First-principles data

SrCo2Ga intermetallic (#194); r²SCAN; formation energy -0.14 eV/atom
W5Sb4 (I4/m); r²SCAN; N(EF) including spin-orbit coupling 0.57 per eV per atom
Mn3GaN (Pm-3m); r²SCAN; principal component of the electric field gradient at the manganese site -7.42 ×10²¹ V/m²; (Vxx − Vyy)/Vzz at the Mn site 0.07; absolute value of eQV_zz/h at the manganese nucleus 59.2 MHz; highest-frequency Mn NQR line 17.8 MHz; principal component of the electric field gradient at the gallium site 1.15 ×10²¹ V/m²; (Vxx − Vyy)/Vzz at the Ga site 0.00
MnPd3Zn2 intermetallic (#123); r²SCAN; magnetic moment per atom 0.00 μB per atom